Task: estimate the PBEsol result for Sc₄AsTe₃Se (space group Cm).
Answer: ΔEf -1.30 eV/atom

Q: What does SCAN+rVV10 give for TiIr2 (space group Cmmm) (remark: doubtful: it includes the strain energy of another functional's geometry)?
A: The ΔEf is -0.95 eV/atom.

Q: What does r²SCAN give for W₂BC₂ (space group Imm2)?
A: The ΔEf is 0.49 eV/atom.

Q: What does WC give for Ta₂WB₂ (space group P4/mbm) (remark: doubtful: it includes the strain energy of another functional's geometry)?
A: The ΔEf is -0.70 eV/atom.

Task: estimate the r2SCAN+D3(BJ) result for a 2D sheet of ordered InSe₀.₇₅S₀.₂₅ (space group Pm) (thickness 1 layer).
Answer: ΔEf -0.63 eV/atom

Q: What does MACE-MPA-0 (machine-learned potential) give for TiNb₂Ni₃Cu₃Al₃ (space group Imm2)?
A: The ΔEf is -0.35 eV/atom.

Task: estimate the PET-MAD-S 1.6 (machine-learned potential) result for Fr₂Pd₃Te₄ (space group Fmmm).
Answer: ΔEf -0.71 eV/atom

Q: What does PET-OMat-S (machine-learned potential) give for V2MoB4 (space group Immm)?
A: The ΔEf is -0.66 eV/atom.

Q: What does HSE06+D3(BJ) give for PoBiBr (space group P3m1) (remark: doubtful: it includes the strain energy of another functional's geometry)?
A: The ΔEf is -0.55 eV/atom.

Task: estimate the r²SCAN result for Sc6Bi2SbSe3 (space group C2/m).
Answer: ΔEf -1.36 eV/atom

Task: estimate the optB88-vdW result for Pt3Sn2SeS9 (space group Cm) (remark: doubtful: it includes the strain energy of another functional's geometry).
Answer: ΔEf -0.54 eV/atom

Task: estimate the r2SCAN+D3(BJ) result for InSb₂S₄F (space group C2/m).
Answer: ΔEf -0.83 eV/atom

Q: What does LDA give for NiCuZnAl (space group P4mm) (remark: doubtful: it includes the strain energy of another functional's geometry)?
A: The ΔEf is -0.34 eV/atom.

Task: estimate the HSE06 result for K₄Ba₄Hg₄Bi₃Sb (space group P4̄3m).
Answer: ΔEf -0.72 eV/atom

Task: estimate the WC result for ZrTi₂Pd₃GeSi₂ (space group Cm) (remark: doubtful: it includes the strain energy of another functional's geometry).
Answer: ΔEf -0.72 eV/atom

Task: estimate the PET-OMAD-S (machine-learned potential) result for BaCu₂P₄ (space group Fddd).
Answer: ΔEf -0.52 eV/atom